Computed values

formula & space group & functional & bulk modulus [GPa] \\
\hline
P4Sc3V & P3m1 & r²SCAN & 115 \\
BiCuO2 & P6_3/mmc & GGA-PBEsol & 107 \\